DFT results

Q: What does anisotropic Eliashberg theory in PBEsol give for ReGa4 [Im-3m]?
A: The superconducting critical temperature Tc (anisotropic Migdal–Eliashberg) is 3.6 K.

Q: What does DFT-HSE06 give for HfSnS3 [Pnma]?
A: The net magnetic moment μ is 0.0 μB per atom.

Q: What does DFT-PBEsol give for LuCu2Ge2 [I4/mmm]?
A: The ρel-ph (T = 300 K, lowest-resistivity direction) is 12.12 μΩ·cm, the electrical resistivity anisotropy ratio (max/min) is 1.33 and the 300 K nanowire resistivity for a square cross section 8 nm on a side is 35.8 μΩ·cm.

Task: estimate the DFT-r2SCAN result for BaTeI [C2/m].
Answer: mass density 5.41 g/cm³, E_hull (compound itself excluded from the hull) -14 meV atom⁻¹ and atomisation energy per atom 3.63 eV/atom

Task: estimate the r2SCAN with the coupling to phonons result for Y2Zr2TcH6 [I4/mmm].
Answer: r2SCAN Sommerfeld coefficient 6.42 mJ/(mol K²)

Task: estimate the DFT-r2SCAN result for Li2CdGe3 [I-42d].
Answer: E_f -0.2 eV/atom

Task: estimate the DFT-r2SCAN result for Heusler LiNi2Ge.
Answer: phonon-limited resistivity at 300 K along the most conductive direction (r2SCAN) 9.66 μΩ·cm

Q: What does isotropic Eliashberg theory in PBEsol give for SrAuGeH [P3m1]?
A: The Tc (isotropic Migdal–Eliashberg) is 0.2 K.

Q: What does DFT-r2SCAN give for TiGeSi [Cmcm]?
A: The mass density is 5.43 g/cm³, the E_hull (compound itself excluded from the hull) is 83 meV atom⁻¹, the atomisation energy per atom is 4.86 eV/atom and the D(EF) is 0.28 per eV per atom.

Task: estimate the DFT-r2SCAN result for KAu2 [P6/mmm].
Answer: mass density 8.60 g/cm³, atomisation energy per atom 2.81 eV/atom and D(EF) 0.20 per eV per atom

Q: What does DFT-r2SCAN give for NaSCN [Pmn21]?
A: The calculated band gap is 4.4 eV.

Task: estimate the DFT-r2SCAN result for Ra2SmBiO6 [Fm-3m] (remark: 4f levels left out).
Answer: calculated Eg (direct) 2.68 eV

Q: What does DFT-PBEsol give for YAuZn [Pnma] (wavelength: 633, thickness: 10)?
A: The b* (yellowness/blueness) is 8, the metric chroma (C*) is 10, the α_sol (flat surface) is 35 %, the visible light transmission (VLT) at 10 nm film thickness is 38 %, the hyperbolic bandwidth is 0.00 eV and the ΔR between polarizations at 633 nm is 8 points.

Task: estimate the at 0 K, r2SCAN+rVV10 result for CaLa3ON3 [R3m].
Answer: largest clamped electro-optic coefficient 18.21 pm/V, clamped n³r along the optimal direction 329.8 pm/V and largest clamped electro-optic figure of merit n³r/ε with ε along the field 6.53 pm/V

Task: estimate the AMSET (r2SCAN's bands fitted to HSE06's, with spin-orbit coupling) result for ZnBe4S5 [Imm2] (temperature: 900, bands: hse06, carriers: holes, doping: 19).
Answer: relative contribution of polar optical phonons to hole scattering in the pure crystal at 900 K 92 %, hole POP scattering rate at 900 K (undoped crystal) 174.3 per ps and AMSET-predicted Seebeck coefficient α at nh = 10¹⁹ cm⁻³ and T = 900 K 424 μV K⁻¹

Q: What does vdW-DF3-opt2 give for InOCl (indium oxide chloride) [Pmmn]?
A: The E_f is -1.5 eV/atom.

Q: What does r2SCAN+rVV10 give for Ca2BrCl3 [P21]?
A: The mass density is 2.82 g/cm³ and the atomisation energy per atom is 4.30 eV/atom.

Q: What does DFT-PBE give for NaMgPd2 [P4/mmm]?
A: The calculated band gap is 0.0 eV.

Task: estimate the r2SCAN+rVV10 result for ZnP5S3 [P-1].
Answer: net magnetic moment μ 0.0 μB per atom

Task: estimate the DFT-PBEsol result for Li2HgSCl2 [Cmc21].
Answer: maximum longitudinal piezoelectric stress coefficient 0.82 C/m², maximum e31,f 0.31 C/m² and largest ratio of the squared effective piezoelectric coefficient e31,f to the absolute permittivity 1.5 GPa

Task: estimate the DFT-HSE06 result for BaLa2PdO5 [P4/mbm].
Answer: calculated band gap 4.3 eV

Task: estimate the r2SCAN+rVV10 result for Ga4GeS4 [Pa-3].
Answer: calculated band gap 2.5 eV

Q: What does a symmetry test for polarity (on r2SCAN+rVV10's structure) give for CaPb3I8 [R-3m]?
A: The ideal polarisation reversal field is 0.0 MV/cm.

Q: What does r2SCAN, for the best-conducting or the mean polarisation give for La2YBi3Te2 [I4/mmm] (wavelength: 633, thickness: 10)?
A: The energy of the first plasmon for the polarisation of highest conductivity or averaged over polarisations is 13.99 eV.

Task: estimate the DFT-r2SCAN result for Cs2Cu2SnS4 [C2].
Answer: atomic volume 31 Å3/atom

Q: What does DD-r2SCANH with spin-orbit coupling give for PbCl2-type BaBrCl [Pnma]?
A: The calculated band gap is 6.9 eV.

Q: What does DFT-r2SCAN give for Li2Zn2SiTe5 [C2]?
A: The net magnetic moment μ is 0.0 μB per atom.

Q: What does DD-r2SCANH with spin-orbit coupling give for Li2NbSbO6 [C2]?
A: The DD-r2SCANH minimum direct gap minus fundamental gap is 0.09 eV.

Q: What does r2SCAN+rVV10 give for YZrSb [P4/nmm]?
A: The atomic volume is 25 Å3/atom.

Q: What does r2SCAN+rVV10 give for BaC4O4 (barium squarate) [C2/m]?
A: The E_f is -1.3 eV/atom.

Task: estimate the r2SCAN+rVV10, for the best-conducting or the mean polarisation result for BaThTe4 [Cmcm].
Answer: photon energy at which the interband ε2 reaches 1 for the best-conducting or the mean polarization 0.70 eV and energy of the first plasmon for the polarisation of highest conductivity or averaged over polarisations 12.84 eV

Q: What does DFT-r2SCAN give for NaRhGeO4 [Pnma]?
A: The calculated Eg (direct) is 2.08 eV.